DFT results

Task: estimate the scalar-relativistic r²SCAN result for a two-atom system of uncharged Te and Hf in free space (for the lowest-energy unrestricted determinant found).
Answer: S² expectation value at an internuclear distance of 0.4 Å 1.00, S² expectation value at an internuclear distance of 0.45 Å 2.00, S² expectation value at an internuclear distance of 0.5 Å 0.39, S² expectation value at an internuclear distance of 0.6 Å 0.00, S² expectation value at an internuclear distance of 0.7 Å 0.00 and S² expectation value at an internuclear distance of 0.8 Å 0.00

Task: estimate the scalar-relativistic r²SCAN result for an isolated pair of neutral Zn and Cs atoms (lowest electronic state found, spin-unrestricted).
Answer: S² expectation value at an internuclear distance of 0.7 Å 0.75, S² expectation value at an internuclear distance of 0.8 Å 0.82, S² expectation value at an internuclear distance of 0.9 Å 0.78, S² expectation value at an internuclear distance of 1 Å 0.77, S² expectation value at an internuclear distance of 1.1 Å 0.77 and S² expectation value at an internuclear distance of 1.2 Å 0.77

Q: What does scalar-relativistic r²SCAN give for an isolated pair of neutral B and Cr atoms (lowest electronic state found, spin-unrestricted)?
A: The S² expectation value at an internuclear distance of 0.1 Å is 0.75, the S² expectation value at an internuclear distance of 0.125 Å is 0.75, the S² expectation value at an internuclear distance of 0.15 Å is 0.75, the S² expectation value at an internuclear distance of 0.2 Å is 0.75, the S² expectation value at an internuclear distance of 0.25 Å is 0.75 and the S² expectation value at an internuclear distance of 0.3 Å is 0.75.

Task: estimate the scalar-relativistic r²SCAN result for a two-atom system of uncharged Ne and Cs in free space (for the lowest-energy unrestricted determinant found).
Answer: S² expectation value at an internuclear distance of 2 Å 0.75, S² expectation value at an internuclear distance of 2.2 Å 0.75, S² expectation value at an internuclear distance of 2.4 Å 0.75, S² expectation value at an internuclear distance of 2.6 Å 0.75, S² expectation value at an internuclear distance of 2.8 Å 0.75 and S² expectation value at an internuclear distance of 3 Å 0.75

Task: estimate the scalar-relativistic r²SCAN result for an isolated pair of neutral Cl and Nb atoms (lowest electronic state found, spin-unrestricted).
Answer: S² expectation value at an internuclear distance of 0.6 Å 2.00, S² expectation value at an internuclear distance of 0.7 Å 2.00, S² expectation value at an internuclear distance of 0.8 Å 2.01, S² expectation value at an internuclear distance of 0.9 Å 2.01, S² expectation value at an internuclear distance of 1 Å 0.00 and S² expectation value at an internuclear distance of 1.1 Å 2.01

Task: estimate the scalar-relativistic r²SCAN result for a two-atom system of uncharged Mn and Cu in free space (for the lowest-energy unrestricted determinant found).
Answer: S² expectation value at an internuclear distance of 0.25 Å 2.01, S² expectation value at an internuclear distance of 0.3 Å 2.04, S² expectation value at an internuclear distance of 0.35 Å 2.01, S² expectation value at an internuclear distance of 0.4 Å 2.02, S² expectation value at an internuclear distance of 0.45 Å 2.01 and S² expectation value at an internuclear distance of 0.5 Å 2.49

Task: estimate the scalar-relativistic r²SCAN result for a two-atom system of uncharged C and Sr in free space (for the lowest-energy unrestricted determinant found).
Answer: S² expectation value at an internuclear distance of 0.9 Å 0.00, S² expectation value at an internuclear distance of 1 Å 0.00, S² expectation value at an internuclear distance of 1.1 Å 0.00, S² expectation value at an internuclear distance of 1.2 Å 0.00, S² expectation value at an internuclear distance of 1.3 Å 0.00 and S² expectation value at an internuclear distance of 1.4 Å 0.00

Task: estimate the scalar-relativistic r²SCAN result for a two-atom system of uncharged Mg and Pd in free space (for the lowest-energy unrestricted determinant found).
Answer: S² expectation value at an internuclear distance of 0.5 Å 2.01, S² expectation value at an internuclear distance of 0.6 Å 2.01, S² expectation value at an internuclear distance of 0.7 Å 2.06, S² expectation value at an internuclear distance of 0.8 Å 2.04, S² expectation value at an internuclear distance of 0.9 Å 2.01 and S² expectation value at an internuclear distance of 1 Å 2.00